Q: What does PET-OMat-S (machine-learned potential) give for P substituting for S (next to 2 Cr) in LaCrS3 (Pnma) (1 in 24)?
A: The substitution energy E_sub is 1.7 eV.

Task: estimate the r²SCAN result for substitutional tantalum on the hafnium site (Ta_{Hf}) in HfMoGa₆ (P4/mmm, #123) (1 in 4).
Answer: substitution energy E_sub 0.9 eV

Task: estimate the GGA-PBEsol result for substitutional cerium on the titanium site (Ce_{Ti}) in L12 TiPt₃ (Pm3̄m, #221) (1 in 8).
Answer: substitution energy E_sub 0.4 eV

Task: estimate the PET-OMat-S (machine-learned potential) result for substitutional mercury on the silver site (Hg_{Ag}) (site 1 of 2) in Ag₃BiSe₄ (I4̄2m, #121) (1 in 12).
Answer: substitution energy E_sub -0.3 eV

Q: What does HSE give for substitutional magnesium on the titanium site (Mg_{Ti}) in cubic TiAl₃ (1 in 8)?
A: The substitution energy E_sub is 1.8 eV.

Task: estimate the DFT-LDA result for Si substituting for Rh in Rh (Fm-3m) (1 in 27) (remark: doubtful: it includes the strain energy of another functional's geometry).
Answer: substitution energy E_sub -1.5 eV

Task: estimate the PET-OMat-S (machine-learned potential) result for Ca substituting for Sr (site 1 of 2) in SrAuP (P-6m2) (1 in 12).
Answer: substitution energy E_sub 0.2 eV

Task: estimate the DFT-LDA result for Sb substituting for Mo in D019 MoCo3 (P63/mmc) (1 in 6) (remark: doubtful: it includes the strain energy of another functional's geometry).
Answer: substitution energy E_sub 0.7 eV